DFT results

CuBSeS in Cc, hole-type charge carriers
functional: r2SCAN with spin–orbit coupling
maximum PF/τ at 300 K with a Seebeck coefficient of at least 100 μV/K in magnitude: 5.7 ×10¹⁰ W/(m K² s)

Sr10FeRu4O20 in I4/m
functional: r2SCAN+U
O c-axis RMS displacement at 298 K: 0.093 Å
r.m.s. amplitude of thermal vibration of O transverse to the c-axis at T = 298 K: 0.096 Å